First-principles data

Q: What does r2SCAN meta-GGA give for Ti substituting for Zr (13-fold site) in Zr6RuBi2 (P31m) (1 in 18)?
A: The substitution energy is 0.7 eV.

Q: What does optB88-vdW give for Ga_Ta (site 3 of 3) in 4H(a)-tantalum(IV) selenide (site fraction 1/12) (remark: doubtful: it includes the strain energy of another functional's geometry)?
A: The substitution energy is 2.6 eV.

Q: What does GGA-PBEsol give for Ca substituting for In in delafossite AgInO2 (R-3m) (1 in 7)?
A: The substitution energy is -1.8 eV.

Task: estimate the rVV10 result for Li_Ta in TaS2 (tantalum(IV) sulfide) (#166) (site fraction 1/8).
Answer: substitution energy 0.8 eV